At the RPBE on r2SCAN geometries level, dissolved V in ruthenium monosilicide (No. 221) (Δμi ≤ 0 and vacancy E_f ≥ 0 as the only bounds on the rich limits, no limits from other compounds) (remark: not checked against measurements; the lone guest isn't fully relaxed; this route is in doubt) shows an equilibrium interstitial diffusion activation energy Q in the Ru-rich limit, measured from its lowest-energy site of 6.47 eV and an equilibrium interstitial diffusion activation energy Q in the Si-rich limit, measured from its lowest-energy site of 6.72 eV.